Within DFT-PBEsol, monoclinic Li₂HgSiS₃Se (Cm) is found to have an electron effective mass m* of 0.22 m_0. Within DFT (LDA), orthorhombic BaAgCuSe₂ (Cmme) (remark: doubtful) is found to have an electron effective mass m* of 0.46 m_0. Within DFT-r2SCAN, monoclinic RbZn₂Br₅ (C2) is found to have an electron effective mass m* of 0.38 m_0. trigonal Sb₃TeS₂ (P3̄m1) was studied in r2SCAN+D3(BJ), where its electron effective mass m* equals 0.19 m_0. Within DFT-HSE06, trigonal CsYCdCl₆ (P312) is found to have an electron effective mass m* of 0.71 m_0. Within DFT-r2SCAN, orthorhombic Cd₃Zn₂Se₂Te₃ (Imm2) is found to have an electron effective mass m* of 0.10 m_0. Within r2SCAN+SOC, weberite-type La₃NbO₇ (Pnma) (-2.4% biaxial strain in the (100) plane) (remark: doubtful) is found to have an electron effective mass m* of 1.69 m_0. Within r2SCAN+D3(BJ), monoclinic PbRuO₃ (P2₁/m) (remark: doubtful) is found to have an electron effective mass m* of 2.91 m_0. orthorhombic vanadium pentasulfide (V₂S₅) (Pmmn) was studied in rVV10, where its electron effective mass m* equals 1.17 m_0. ZnV2O6 (Amm2) was studied in DFT-r2SCAN, where its electron effective mass m* equals 1.76 m_0. rhombohedral Y₃AlO₆ (R3) (at 9 GPa) was studied in DFT-PBEsol, where its electron effective mass m* equals 0.62 m_0. Within OFR2, tetragonal AlGeTaO₆ (P4₂nm) is found to have an electron effective mass m* of 0.73 m_0.